Computed values

| Compound | Symmetry | System | Method | Remark | Result |
|---|---|---|---|---|---|
| RhCoRu2Ni2 | Cm | - | HSE06 | doubtful: it includes the strain energy of another functional's geometry | energy of formation 0.06 eV/atom |
| MgHfPt2Sb2 (1 1 0) | I-42d | slab thickness = 4.5 Å | HISS | - | theoretical smallest direct gap 0.566 eV |
| ZnO2 | Pa-3 | Se substitutional on O (SeO), 1-in-32 replacement | r2SCAN | - | lattice constant a 4.928 Å; mean distance from the doped site to its nearest neighbour 1.810 Å; change in volume per atom 3.418 % |
| theta-TaN | P-6m2 | - | HSE12s | - | density of states within about 0.4 eV of the Fermi level 0.025 states/eV per atom |
| Mg3Pt12Bi | P4/mmm | neutral vacant Pt site (VPt) (site 1 of 5), 32-atom cell, chemical potentials of the pure elements | HSE06 | doubtful: it includes the strain energy of another functional's geometry | defect formation energy 2.30 eV |
| Pd3AgZn | C2/m | neutral C in an interstitial position (C_{i}), supercell of 30 atoms | r2SCAN | - | density of states within about 0.4 eV of the Fermi level 0.356 states/eV per atom |
| TiAu4 | I4/m | Al substitutional on Au (AlAu), 4.17% Al doping | r2SCAN | - | lattice constant a 6.464 Å; lattice constant c 4.046 Å; mean distance from the doped site to its 12 nearest neighbours 2.848 Å; change in volume per atom -0.271 % |
| HfVS2Se2 | - | neutral Hf vacancy in a sheet, 36-atom cell | PBEsol | - | work function 5.65 eV |